1. RhPd5Al6 [Cmmm]: DFT-r2SCAN average volume per atom 14.1 Å3/atom
2. C6H20FeN14O8 [P-1]: r²SCAN+rVV10 shifted to the HSE06 gap direct optical absorption onset E_onset at 1 μm⁻¹ 3.22 eV, calculated E_onset − Eg 0.15 eV, direct optical absorption onset E_onset at 10 μm⁻¹ 3.29 eV, α at 589 nm (direct transitions only) 0.00 per μm, ideal solar cell efficiency η (thickness L = 0.5 μm, direct absorption) 2.0 %
3. CaRuPdSi2 [I-4m2]: DFT-r2SCAN absolute value of eQV_zz/h at the ruthenium nucleus 26.2 MHz, highest Ru NQR frequency 7.87 MHz, zz component of the Pd electric-field-gradient tensor in its principal axis system 3.64 ×10²¹ V/m², (Vxx − Vyy)/Vzz at the Pd site 0.00, absolute value of eQV_zz/h at the palladium nucleus 58.1 MHz, highest Pd NQR frequency 17.4 MHz
4. NiRhF6 [P312]: r²SCAN+U valence band effective density of states Nv at 300 K 5.7e+20 cm^-3, energy separation to the next valence band of the same spin 0.00 eV, separation of the valence-band edges of the two spin channels 0.17 eV
5. Li15Ta16O48 [R3]: DFT-r2SCAN mean net atomic charge of Li from Bader analysis 0.91 e, mean net atomic charge of Ta from Bader analysis 3.05 e, mean net atomic charge of O from Bader analysis -1.30 e
6. Fe4Pd15Cu [P4/mmm]: DFT-r2SCAN Fe 3d PDOS at EF (states/eV/Fe atom) 0.40, Pd 4d PDOS at EF (states/eV/Pd atom) 0.59, Cu 3d PDOS at EF (states/eV/Cu atom) 0.25
7. CaMn5I12 [C2/m]: r²SCAN+U+rVV10 3d-projected electron count per Mn site in the occupied bands 5.3, centre of gravity of the occupied Mn 3d states with respect to the top of the valence band -3.87 eV, 5p-projected electron count per I site in the occupied bands 5.5, centre of gravity of the occupied I 5p states with respect to the top of the valence band -1.88 eV
8. La2Ga3 [Cmcm]: DFT-r2SCAN closest Ga–Ga contact distance 2.47 Å, first-neighbor distance r(La–Ga) 3.20 Å
9. BiSc4TeSe2 [P2/m]: DFT-r2SCAN ⟨ε2^inter⟩ (800–2500 nm) 16
10. BaSrMgS3 [Pnma]: r²SCAN+rVV10 electron effective mass m* 0.48 m_e
11. Sc6RuBi2 [P-62m]: DFT-r2SCAN first-neighbor distance r(Sc–Ru) 2.69 Å, first-neighbor distance r(Sc–Bi) 3.06 Å
12. WNi2Rh3 [Cmmm]: DFT-r2SCAN first-neighbor distance r(Ni–Rh) 2.58 Å, first-neighbor distance r(W–Rh) 2.63 Å
13. Ni4PtIn [F-43m]: DFT-r2SCAN unscreened Drude plasma energy 4.87 eV, localised surface plasmon Q factor (−ε1/ε2) for 633 nm light 0.43, solar absorptance of an opaque sample 33 %, daylight transmittance of a 10 nm film 23 %, ⟨ε2^inter⟩ (800–2500 nm) 43
14. LaB3O6 [C2/c]: DFT-r2SCAN mean net atomic charge of La from Bader analysis 2.30 e, mean net atomic charge of B from Bader analysis 2.44 e, mean net atomic charge of O from Bader analysis -1.60 e
15. Sc2TiAuN [P4/mmm]: DFT-r2SCAN N(EF) 0.55 per eV per atom
16. Cr2CoC [Pnma]: DFT-r2SCAN 3d-projected electron count per Cr site in the occupied bands 5.0, centroid of the occupied Cr 3d PDOS (EF = 0) -2.46 eV, 3d-projected electron count per Co site in the occupied bands 7.7, centroid of the occupied Co 3d PDOS (EF = 0) -2.29 eV, 2p-projected electron count per C site in the occupied bands 3.5, centroid of the occupied C 2p PDOS (EF = 0) -5.18 eV
17. HfZr4TiSi4 [P4/m]: DFT-r2SCAN Hf 5d PDOS at EF (states/eV/Hf atom) 1.00, Zr 4d PDOS at EF (states/eV/Zr atom) 0.68, Ti 3d PDOS at EF (states/eV/Ti atom) 0.96, Si 3p PDOS at EF (states/eV/Si atom) 0.097
18. MgNiRh4Al2 [P4/mmm]: DFT-r2SCAN Drude plasma frequency 4.21 eV, vF,rms 5.90 ×10⁵ m/s, ρλ 20.3 ×10⁻¹⁶ Ω m², minimum unscreened plasma frequency 4.00 eV, maximum plasma energy ħω_p 4.32 eV, product of resistivity and electron mean free path along the most favourable axis 19.3 ×10⁻¹⁶ Ω m²
19. Cs3TlCe2Se6 [C2/m]: DFT-HSE06 calculated minimum vertical gap between the valence and conduction bands 1.22 eV, calculated band gap including spin-orbit coupling 1.08 eV, calculated SOC-corrected minimum direct gap 1.08 eV
20. ordered Zr0.5Ti0.5N [I41/amd]: DFT-r2SCAN Drude plasma frequency 7.42 eV, vF,rms 7.54 ×10⁵ m/s, ρλ 6.91 ×10⁻¹⁶ Ω m², minimum unscreened plasma frequency 6.99 eV, maximum plasma energy ħω_p 7.63 eV, product of resistivity and electron mean free path along the most favourable axis 6.51 ×10⁻¹⁶ Ω m²
21. Tl4LaY3Te8 [R-3m]: r²SCAN+rVV10 heat of formation -1.26 eV atom⁻¹
22. SrPtV2O8 [P-3m1]: DFT-r2SCAN effective hole mass parallel to the ab plane 1.7 m_e, hole effective mass along c 3.4 m_e
23. Tl2MgUTe4 [P2/m]: r²SCAN+rVV10 first-neighbor distance r(Mg–Te) 3.00 Å, first-neighbor distance r(U–Te) 3.04 Å, first-neighbor distance r(Tl–Te) 3.40 Å
24. C4H10Cl2NOP [P21/c]: r²SCAN+rVV10 2p-projected electron count per C site in the occupied bands 3.2, centre of gravity of the occupied C 2p states with respect to the top of the valence band -3.70 eV, 1s-projected electron count per H site in the occupied bands 0.7, centre of gravity of the occupied H 1s states with respect to the top of the valence band -4.90 eV, 3p-projected electron count per P site in the occupied bands 1.4, centre of gravity of the occupied P 3p states with respect to the top of the valence band -5.56 eV
25. ZrSe [Pnma]: DFT-r2SCAN mean net atomic charge of Zr from Bader analysis 1.34 e, mean net atomic charge of Se from Bader analysis -1.34 e
26. Sr2MgPt2Al [Ibam]: DFT-r2SCAN absorption cross section per unit volume of a small sphere in water from 400 to 700 nm 30 μm²/μm³, absorption cross section per unit volume of a small sphere in water from 700 to 1350 nm 5.2 μm²/μm³
27. KHgMnBr5 [C2/c]: r²SCAN+U+rVV10 hull distance 62 meV atom⁻¹, mass per unit volume 4.48 g/cm3, formation energy with SOC -1.117 eV atom⁻¹
28. LaFeGa6 [P4/mmm]: DFT-r2SCAN Drude plasma frequency 4.08 eV, vF,rms 6.26 ×10⁵ m/s, ρλ 19.2 ×10⁻¹⁶ Ω m², minimum unscreened plasma frequency 3.51 eV, maximum plasma energy ħω_p 4.34 eV, product of resistivity and electron mean free path along the most favourable axis 17.0 ×10⁻¹⁶ Ω m²
29. AgBiSCl2 [Cmcm]: r²SCAN shifted to the HSE06 gap + SOC long-wavelength limit of the optical refractive index n∞ 2.57, high-frequency dielectric constant 6.63, refractive index n (λ = 589 nm) 2.96, Δn (long-wavelength limit) 0.159, birefringence value (Δn) at λ = 589 nm 0.352, direct optical absorption onset E_onset at 1 μm⁻¹ 1.95 eV
30. NiZr4(PO4)6 [Pc]: r²SCAN+U average volume per atom 14.2 Å3/atom
31. YRh2B2C [I4/mmm]: DFT-r2SCAN mean net atomic charge of Y from Bader analysis 1.92 e, mean net atomic charge of Rh from Bader analysis -0.51 e, mean net atomic charge of B from Bader analysis 0.77 e, mean net atomic charge of C from Bader analysis -2.44 e
32. Mg4Pd15Bi [P4/mmm]: DFT-r2SCAN mean net atomic charge of Mg from Bader analysis 1.62 e, mean net atomic charge of Pd from Bader analysis -0.48 e, mean net atomic charge of Bi from Bader analysis 0.73 e